DFT results

According to optPBE-vdW, Mg5Cd2S4Se3 (space group R3m) has an electron effective mass m* of 0.20 mₑ.
According to rVV10, C4H4Cl2HgN2O (space group P21/c) (at a pressure of 4.5 GPa) has an electron effective mass m* of 1.46 mₑ.
At the r2SCAN+SOC level, Pb3CaGe2O8 (space group C2) (+1% strain along [010], no Poisson relaxation) shows an electron effective mass m* of 1.25 mₑ.
At the HSEsol level, BiTlNaCs (space group R3m) shows an electron effective mass m* of 0.32 mₑ.
At the HSE06 hybrid DFT level, magnesium germanium nitride (space group Cm) shows an electron effective mass m* of 0.24 mₑ.
According to HSE06 hybrid DFT, Zr2ScLiO6 (space group R3) has an electron effective mass m* of 1.89 mₑ.
At the GGA-PBEsol level, ordered Hf0.25Zr0.75O2 (space group C222) shows an electron effective mass m* of 0.61 mₑ.
At the r2SCAN meta-GGA level, zinc oxide (space group P3m1) ((0001) in-plane biaxial strain of +1.2%) shows an electron effective mass m* of 0.18 mₑ. Measurements on unstrained ZnO (phase not stated) find an electron mass of 0.24 m_e (single crystal, bare mass, above LO phonon frequency, Faraday effect).
At the r2SCAN+D4 level, C14H4Se12 (space group P21) (in the unit cell of C14H4S12) shows an electron effective mass m* of 3.38 mₑ.
At the HSE06 hybrid DFT level, WMnSrO6 (space group P312) shows an electron effective mass m* of 2.45 mₑ.
According to DFT-LDA, CaOF (space group C2/m) ((001) in-plane biaxial strain of +3.6%) has an electron effective mass m* of 1.09 mₑ.
At the HSE06+D3 level, xenon (space group Im-3m) (strained +1.2% in shear between [001] and [110]) shows an electron effective mass m* of 0.46 mₑ.
At the rev-vdW-DF2 level, ZrHfSeO5 (space group Pm) (under uniaxial strain of -1% in the [010] direction) shows an electron effective mass m* of 0.54 mₑ.
According to r2SCAN meta-GGA, LuYO3 (space group Pnma) ((100) in-plane biaxial strain of +3%) has an electron effective mass m* of 0.46 mₑ.
According to r2SCAN+D3(BJ), chlorine (space group Cmce) (at a pressure of 3 GPa) (remark: doubtful) has an electron effective mass m* of 8.08 mₑ.
According to N12, MgCaSrH6 (space group P3m1) has an electron effective mass m* of 0.46 mₑ.
According to SCAN, PbZrMg2O6 (space group R3) has an electron effective mass m* of 0.59 mₑ.
According to HSE06 hybrid DFT, ordered Hf0.5Ti0.5NiSi (space group R3m) has an electron effective mass m* of 0.56 mₑ.
At the GGA-PBEsol level, ZrGeO4 (space group P4/nbm) (+1% biaxial strain in the (001) plane) shows an electron effective mass m* of 1.07 mₑ.
According to r2SCAN+D3(BJ), gold(III) chloride (space group P21/c) has an electron effective mass m* of 1.99 mₑ.
According to SCAN, MgPb3S4 (space group P4/mmm) has an electron effective mass m* of 0.17 mₑ.
At the DFT-LDA level, Cs2PbZn2S4 (space group C2/m) (+1.6% biaxial strain in the (001) plane) shows an electron effective mass m* of 0.49 mₑ.
According to HSE06 hybrid DFT, ScCs2I5 (space group P4/mmm) (under uniaxial strain of -0.75% in the [001] direction) (remark: doubtful) has an electron effective mass m* of 2.28 mₑ.
At the rev-vdW-DF2 level, SnHf2SSe5 (space group P3m1) shows an electron effective mass m* of 0.42 mₑ.
At the WC level, InLi2BS4 (space group I-4) shows an electron effective mass m* of 0.39 mₑ.
According to DFT-LDA, cubic CsPbCl3 (space group Pm-3m) has an electron effective mass m* of 0.20 mₑ.
According to DFT-LDA, aluminum monosulfide (space group Pnnm) has an electron effective mass m* of 0.94 mₑ.
At the GGA-PBEsol level, Ga4InLiSe8 (space group P-42m) shows an electron effective mass m* of 0.12 mₑ.
At the HSE06+D3 level, GeClF3 (space group Cmc21) (at a pressure of 3 GPa) shows an electron effective mass m* of 0.59 mₑ.
According to r2SCAN meta-GGA, IrZrLiSi (space group F-43m) has an electron effective mass m* of 0.44 mₑ.
At the DFT-LDA level, Ga5P3As2 (space group C2) (-2% biaxial strain in the (010) plane) (remark: doubtful) shows an electron effective mass m* of 0.30 mₑ.
At the GGA-PBEsol level, Mg3Sc2O6 (space group R3m) (on the lattice of Mg3Ga2O6) shows an electron effective mass m* of 0.71 mₑ.